First-principles data

Task: estimate the r²SCAN result for a neutral hafnium-site vacancy (V$_{Hf}$) in ZrHfCS in P-3m1 (32-atom cell, from the pure elements).
Answer: formation energy E$_f$ 4.10 eV